Calculated properties

F/SiO₂(0001) (α-quartz, F coverage 9.7 nm⁻²), etch step (*O)SiF3 + H2O(g) → *OH + SiF3(OH)(g) (H2O breaking the last Si-O back bond; once the site has reacted with 1 HF), in-plane cell area of 1.44 nm² / r2SCAN+rVV10 (remark: this method missed its lab check on barriers) / Ea (from the adsorbed state): 1.11 eV / TS energy relative to isolated reactants: 0.76 eV / backward barrier from the surface-bound products: 1.09 eV
hydrogen-passivated germanium (110) surface outside the reaction site, reaction Si2Cl6(g) → Si2Cl5* + Cl* (dissociative adsorption) at two bonded surface atoms (bare Ge and bare Ge), surface supercell of 1.36 nm² / r2SCAN+rVV10 (remark: this method missed its lab check on barriers) / Ea from the adsorbed state: 0.51 eV / ETS relative to separated reactants: 0.06 eV / energy barrier of the reverse step: 1.51 eV / Ea,overall (largest energy increase from any state to a later one): 0.51 eV
Si(100)-(2×1), with one H on each dimer atom, reaction Si-H* + Al(NMe2)3 → Si-Al(NMe2)2* + HNMe2 (ligand exchange on a hydrogen-ended surface), 1.18 nm² cell / rev-vdW-DF2//r2SCAN+rVV10 (remark: not checked against measurements) / activation energy Ea measured from the adsorbed state: 0.70 eV / TS energy relative to isolated reactants: 0.04 eV / backward activation energy from the adsorbed product complex: 1.42 eV / effective activation barrier E_eff (maximum height of any state above any preceding state, desorption included): 1.33 eV